First-principles data

We ran DFT-PBEsol on a (11-20)-oriented surface of Co2NiGe2 (space group P-6m2, hexagonal) (slab thickness = 7.7 Å) (remark: not the ground state) and found that its total magnetic moment per atom is 0.36 μB/atom.
We ran HSEsol on a (110)-oriented surface of Heusler AlTiZr2 (slab thickness = 7.2 Å) and found that its total magnetic moment per atom is 0.77 μB/atom.
We ran HISS on a free-standing 2D crystal of vanadyl dibromide (space group Immm, orthorhombic) (3 monolayers) and found that its total magnetic moment per atom is 0.25 μB/atom.
When a (010)-oriented surface of ReLa2LiO6 (space group P2_1/c, monoclinic) (slab thickness = 5.7 Å) is calculated with r2SCAN+rVV10, the total magnetic moment per atom is 0.00 μB/atom.
We ran PBEsol+U+SOC on a (001)-oriented surface of FeLaF6 (space group Fm-3m, cubic) (slab thickness = 4.3 Å) and found that its total magnetic moment per atom is 0.62 μB/atom.
We ran DFT-PBEsol on the (100) surface of Fe13Si2 (space group C2/m) (11.3 Å film) and found that its total magnetic moment per atom is 1.75 μB/atom.
When a (100)-oriented surface of Cr2YbSi2 (space group I4/mmm, tetragonal) (slab thickness = 5.6 Å) is calculated with mBEEF (remark: doubtful; 4f moments left out), the total magnetic moment per atom is 0.55 μB/atom.
When a film with its surfaces parallel to the (100) planes of Co3FeSc4 (approximately 9 Å thick, {110} in cubic notation, with nickel replacing the outermost cobalt) is calculated with DFT-PBEsol, the total magnetic moment per atom is 0.13 μB/atom.
We ran DFT (r2SCAN) on a (10-11)-oriented surface of NiCo (space group R-3m, rhombohedral) (slab thickness = 8.5 Å) and found that its total magnetic moment per atom is 1.31 μB/atom.
We ran AM05 on Ni3Mn (space group P6_3/mmc, hexagonal) and found that its total magnetic moment per atom is 1.14 μB/atom. Experiment gives Ni3Mn (Cu3Au(L1_2) type, ordered, Pm-3m) a saturation moment per atom of 1.1 μB (extrapolated to 0 K, highest reported value).
When Ni2PdPt2Fe5 (space group P4/mmm, tetragonal) is calculated with hybrid DFT (HSE06), the total magnetic moment per atom is 1.84 μB/atom.
We ran DFT-PBEsol on a (110)-oriented surface of TiEuO3Cl (space group C2/m, monoclinic) (slab thickness = 10.7 Å) and found that its total magnetic moment per atom is 1.00 μB/atom.
We ran HISS on a (11-20)-oriented surface of potassium hexafluoroiridate(V) (space group R-3m, rhombohedral) (slab thickness = 15.2 Å) and found that its total magnetic moment per atom is 0.25 μB/atom.
We ran DFT-PBEsol on W2ULaB8 (space group Amm2, orthorhombic) and found that its total magnetic moment per atom is 0.04 μB/atom.
We ran AM05 on a (110)-oriented surface of Ni5Ge (space group Cmme, orthorhombic) (slab thickness = 8.1 Å) and found that its total magnetic moment per atom is 0.15 μB/atom.
We ran DFT (r2SCAN) on NiCuCo8Ti2 (space group P-4m2, tetragonal) (remark: doubtful) and found that its total magnetic moment per atom is 0.97 μB/atom.
We ran DFT-PBEsol on a (001)-oriented surface of PtFe2 (space group I4_1/amd, tetragonal) (slab thickness = 22.6 Å) and found that its total magnetic moment per atom is 1.95 μB/atom.
We ran DFT (r2SCAN) on BaSr2ReO6 (space group I4/m) and found that its total magnetic moment per atom is 0.10 μB/atom.
When YMnNiGe2 (space group I-4m2) is calculated with DFT (LDA), the total magnetic moment per atom is 0.58 μB/atom.
We ran r2SCAN+rVV10 on BaLaNiRuO6 (space group I-4) and found that its total magnetic moment per atom is 0.50 μB/atom.
We ran DFT-PBEsol on a (101)-oriented surface of Al5PdCo4 (space group P4/mmm, tetragonal) (slab thickness = 11.0 Å) and found that its total magnetic moment per atom is 0.17 μB/atom.
We ran DFT (r2SCAN) on AlCu4Ni2 (space group R3m, rhombohedral) and found that its total magnetic moment per atom is 0.06 μB/atom.
We ran HISS on NpLiNa3O5 (space group Cm, monoclinic) and found that its total magnetic moment per atom is 0.10 μB/atom.
We ran r2SCAN+rVV10 on a (0001)-oriented surface of FeNi3 (space group P6_3/mmc, hexagonal) (slab thickness = 8.0 Å) and found that its total magnetic moment per atom is 1.32 μB/atom.